crystal & symmetry & functional & average volume per atom [A^3/atom] \\
\hline
Ca3PdN & Pm-3m & r²SCAN & 21.8 \\
orthorhombic SnLaGe & Cmcm, orthorhombic & r²SCAN & 27.5 \\
tetragonal Co$_{11}$Mn$_4$Ge$_5$ & I4/m, tetragonal & r²SCAN & 11.6 \\
triclinic FeCd$_{16}$Si$_{15}$N$_{32}$ & P1, triclinic & r²SCAN & 11.9 \\